Simulation summary

## intermetallic Ir$_5$Al (space group P4/mmm)
r2SCAN results
remark: doubtful: the cell is unstable against strain in DFT
elastic stiffness constant C$_{11}$: 233.7 GPa
elastic stiffness constant C$_{12}$: 368.3 GPa
elastic stiffness constant C$_{13}$: 242.0 GPa
elastic stiffness constant C$_{33}$: 501.3 GPa
elastic stiffness constant C$_{44}$: 116.4 GPa

## rocksalt indium(III) arsenide (space group Fm-3m)
HSE06 results
remark: doubtful
elastic stiffness constant C$_{11}$: 148.9 GPa

## iron nickel zinc carbide (Fe$_2$NiZnC) (space group P4/mmm)
PBEsol results
remark: doubtful
elastic stiffness constant C$_{11}$: 438.4 GPa

## Hg$_2$BeSeTe$_2$ (space group P3m1)
PET-OMat-S (machine-learned potential) results
elastic stiffness constant C$_{11}$: 36.12 GPa
elastic stiffness constant C$_{12}$: 45.41 GPa
elastic stiffness constant C$_{13}$: 29.58 GPa
elastic stiffness constant C$_{33}$: 86.38 GPa
elastic stiffness constant C$_{44}$: 15.77 GPa

## intermetallic Au$_2$Pb (space group Fm-3m)
PET-OMat-S (machine-learned potential) results
remark: doubtful: the cell is unstable against strain in DFT
elastic stiffness constant C$_{11}$: 36.62 GPa
elastic stiffness constant C$_{12}$: 43.96 GPa
elastic stiffness constant C$_{44}$: -7.19 GPa

## SmLa$_2$O$_4$Cl (space group P4/mmm)
SevenNet-l3i5 (machine-learned potential) results
elastic stiffness constant C$_{11}$: 142.5 GPa
elastic stiffness constant C$_{12}$: 52.59 GPa
elastic stiffness constant C$_{13}$: 14.30 GPa
elastic stiffness constant C$_{33}$: 60.92 GPa
elastic stiffness constant C$_{44}$: -12.87 GPa

## lanthanum lithium fluoride (LaLiF$_4$) (space group P4/mmm)
PET-MAD-S 1.6 (machine-learned potential) results
remark: doubtful: the cell is unstable against strain in DFT
elastic stiffness constant C$_{11}$: 131.8 GPa
elastic stiffness constant C$_{12}$: 47.02 GPa
elastic stiffness constant C$_{13}$: 20.99 GPa
elastic stiffness constant C$_{33}$: 128.9 GPa
elastic stiffness constant C$_{44}$: -483.9 GPa